Simulation summary

r²SCAN run on TlBiO3 in R3c finished: net magnetic moment μ = 0.00 μ_B/atom
r2SCAN-L run on nickeline (NiAs) in P63/mmc finished: net magnetic moment μ = 0.00 μ_B/atom
r²SCAN run on CuGaSnSe4 in I-4 finished: net magnetic moment μ = 0.00 μ_B/atom
r²SCAN run on stolzite (lead tungstate) finished: net magnetic moment μ = 0.00 μ_B/atom
r²SCAN run on Hf8Zr7ReO32 in P1 (remark: the magnetic order is undecided) finished: net magnetic moment μ = 0.06 μ_B/atom
r²SCAN run on double perovskite lanthanum zinc titanate finished: net magnetic moment μ = 0.00 μ_B/atom
r2SCAN+rVV10 run on PdBi in P63/mmc finished: net magnetic moment μ = 0.00 μ_B/atom
r2SCANh run on Ga2SiTe in I-42d finished: net magnetic moment μ = 0.00 μ_B/atom
r2SCAN+U run on β-MnO2 in P42/mnm finished: net magnetic moment μ = 0.00 μ_B/atom
r²SCAN run on LuBiS3 in R3c finished: net magnetic moment μ = 0.00 μ_B/atom
r2SCAN+rVV10 run on KSn2Se4 in Cm finished: net magnetic moment μ = 0.00 μ_B/atom
r2SCAN+rVV10 run on Ti4AlGe7 in I-4m2 finished: net magnetic moment μ = 0.00 μ_B/atom
r²SCAN run on Hf4Ru5In in P4/mmm finished: net magnetic moment μ = 0.00 μ_B/atom
r²SCAN run on Co3Sn2 in R-3m (remark: the magnetic order is undecided) finished: net magnetic moment μ = 0.92 μ_B/atom
r2SCAN+U run on Cu2MgO3 in Pmmn finished: net magnetic moment μ = 0.00 μ_B/atom
HSE run on Ta12MoO33 in C2 finished: net magnetic moment μ = 0.00 μ_B/atom
r2SCAN+rVV10 run on orthorhombic germanium monosulfide finished: net magnetic moment μ = 0.00 μ_B/atom
r²SCAN run on Zr7Ta8CrC16 in P-1 finished: net magnetic moment μ = 0.00 μ_B/atom
r²SCAN run on Fe15Ir in Pm-3m finished: net magnetic moment μ = 2.56 μ_B/atom
r2SCAN+rVV10 run on AgBi24Te23Se24 in P1 finished: net magnetic moment μ = 0.00 μ_B/atom
GGA-PBEsol run on LaAgSi2 in Cmcm finished: net magnetic moment μ = 0.00 μ_B/atom
r2SCAN+rVV10 run on AgS2 in P21/c finished: net magnetic moment μ = 0.00 μ_B/atom
r2SCAN+rVV10 run on Ag2MgGeSe4 in Pc finished: net magnetic moment μ = 0.00 μ_B/atom
optB86b-vdW run on La4Mg in I4/mmm finished: net magnetic moment μ = 0.00 μ_B/atom
r2SCANh run on Mg7HgZn16S24 in Pm finished: net magnetic moment μ = 0.00 μ_B/atom
r²SCAN run on Fe2Al in P-3m1 finished: net magnetic moment μ = 1.59 μ_B/atom
r²SCAN run on Ce3Os2Ge7 in Cmmm finished: net magnetic moment μ = 0.03 μ_B/atom
r²SCAN run on Ca3Y2Si3O12 in Pnma finished: net magnetic moment μ = 0.00 μ_B/atom
r²SCAN run on orthorhombic ruthenium diboride finished: net magnetic moment μ = 0.00 μ_B/atom
r²SCAN run on Y5SnSe5 in C2/m finished: net magnetic moment μ = 0.00 μ_B/atom
r2SCAN+U+rVV10 run on CaMnCl4 in P2/c (remark: the magnetic order is undecided) finished: net magnetic moment μ = 0.00 μ_B/atom
r2SCAN+rVV10 run on CaLaGe in P63/mmc finished: net magnetic moment μ = 0.00 μ_B/atom